According to r2SCAN+rVV10, F6O2PSb (P-1) has a shear modulus G of 7.7 GPa, a modulus of elasticity in tension of 19.9 GPa, a Poisson ratio of 0.29, a density of 3.65 g/cm³, a bulk modulus under hydrostatic loading of 15.4 GPa and an A^U of 1.8.
At the r2SCAN meta-GGA level, ScPdIn5 (P4/mmm) shows a C11 of 119 GPa, a C12 of 39.9 GPa, a C13 of 56.6 GPa, a C33 of 119 GPa, a C44 of 20.6 GPa and a C66 of 23.0 GPa.
According to r2SCAN+U, MgO12Si4Ti2 (P1) has a C45 of -13.2 GPa, a C46 of -10.8 GPa and a C56 of -7.1 GPa.
At the HSE06 hybrid DFT level, NaO8Sb2Ta (Cmmm) shows a theoretical bandgap energy of 3.44 eV.
According to r2SCAN+rVV10, Cl10Cu3Rb4 (I4/mmm) has a distance between the nearest copper and chlorine atoms of 2.38 Å and a distance between the nearest rubidium and chlorine atoms of 3.26 Å.
According to r2SCAN+rVV10, In4MnSe8Sn (R3m) has a ΔEf of -0.65 eV per atom.
At the r2SCAN meta-GGA level, Al3Ba3Si2 (Cmcm) shows a bulk elastic modulus of 40 GPa.
At the r2SCAN+rVV10 level, C11H14N2O3 (P1) shows an electron mass 7° off the [1−10] direction of 8.8 mₑ, an electron mass 14° off the [111] direction of 12 mₑ and an electron mass 2° off the [11−1] direction of 25 mₑ.